First-principles data

| crystal | symmetry | system | functional | remark | ionization potential [eV] |
|---|---|---|---|---|---|
| (001) monoclinic KDy(CO3)2 surface | C2/c, monoclinic | terminated by O over O and O, from the bulk band edges | r²SCAN | 4f levels left out | 6.95 |
| monoclinic lutetium nickelate (LuNiO3) | P2_1/c, monoclinic | (010)-oriented surface, terminated by 2 O over Lu, from the bulk band edges | HSE06 | - | 6.32 |
| (111) half-Heusler DyNiBi surface | - | terminated by Bi over Ni, from the bulk band edges | HSE06 | 4f levels left out | 4.74 |
| ilmenite-type MnSnO3 | R-3 | (0001) surface, ending in Mn over 3 O, from the bulk band edges | HSE06 | - | 5.52 |
| (01-11) hexagonal diyttrium dioxide sulfide surface | - | terminated by O over Y, from the bulk band edges | r²SCAN | - | 5.63 |
| (111) cubic double perovskite Sr2AlSbO6 surface | - | terminated by half a layer of Al over SrO3, from the bulk band edges | HSE06 | - | 5.46 |
| (101) orthorhombic Sr4(CN2)N2 surface | Pnma, orthorhombic | terminated by Sr over N, N (out of CN), Sr, C (out of CN) and 2 N, from the bulk band edges | HSE06 | - | 2.55 |
| (110) monoclinic Ba2Al2S5 surface | C2/c, monoclinic | terminated by S over Ba, from the bulk band edges | HSE06 | - | 5.98 |
| Mg3ZnO4 | Cmmm | (010) surface, ending in MgZnO2 over Mg2O2, from the bulk band edges | HSE06 | - | 6.20 |
| Sr2GaSbO6 | Fm-3m | (110) surface, ending in half a plane of O over Sr2GaSbO2, from the bulk band edges | HSE06 | - | 7.86 |
| (110) monoclinic HfTeO5 surface | C2/c, monoclinic | terminated by O over O and 2 Te, from the bulk band edges | HSE06 | - | 9.19 |
| (101) triclinic Bi4Nb2O11 surface | P-1, triclinic | terminated by 2 O (out of BiO2) over Bi (out of BiO2) and Bi, from the bulk band edges | HSE06 | - | 6.18 |
| (010) orthorhombic Cs2Mn3Te4 surface | Ibam, orthorhombic | terminated by Mn over CsTe2, from the bulk band edges | r²SCAN+rVV10 | - | 5.22 |
| (010) orthorhombic Hg2GeO4 surface | Fddd, orthorhombic | terminated by 2 O over Hg, from the bulk band edges | HSE06 | - | 7.99 |
| (-221) fibrous red elemental phosphorus surface | - | terminated by P (out of 6 P) over 3 P (out of 7 P), 4 P, 4 P (out of 7 P), 5 P (out of 6 P) and 8 P, from the bulk band edges | r²SCAN+rVV10 | - | 5.77 |
| MnV2Se4 | C2/m | (20-1) surface, ending in Se over VSe, from the bulk band edges | r²SCAN | - | 5.36 |
| (11-20) hexagonal Sm3MnGaS7 surface | P6_3, hexagonal | terminated by Sm over SmS2, from the bulk band edges | HSE06 | 4f levels left out | 4.62 |
| (010) orthorhombic Cu2SiS3 surface | Cmc2_1, orthorhombic | terminated by Cu2SiS3 over Cu2SiS3, from the bulk band edges | r²SCAN | - | 5.27 |
| (110) orthorhombic CaNb2O4 surface | Pbcm, orthorhombic | terminated by 2 Nb over 4 O and Ca, from the bulk band edges | r²SCAN | - | 3.67 |
| RbCuCl3 | C2/c | (001) surface, ending in Rb over Cl, from the bulk band edges | HSE06 | - | 7.03 |
| La4Zr3O12 | P-1 | (010) surface, ending in O over ZrO, from the bulk band edges | HSE06 | - | 7.04 |
| 9R-BaMnO3 | R-3m | (10-14) surface, ending in half a plane of O over Mn, from the bulk band edges | HSE06 | - | 6.87 |
| Zn2SiO4 | R-3 | (10-11) surface, ending in O (out of 3 O) over Zn, Si, O, Zn (out of ZnO) and 2 O, from the bulk band edges | HSE06 | - | 8.78 |
| (20-1) monoclinic Cu10Hg3Zn2Sn5S20 surface | C2, monoclinic | terminated by CuS (out of CuS2) over Sn, CuS2 and Hg, from the bulk band edges | HSE06 | - | 5.73 |